Computed values

TlCu3O2 in P2, at a pressure of 10 GPa
functional: PBEsol
remark: without LO-TO splitting
ω_max(Γ): 691 1/cm

TiGaSi in Cmcm
functional: PBEsol
remark: without LO-TO splitting
ω_max(Γ): 399 1/cm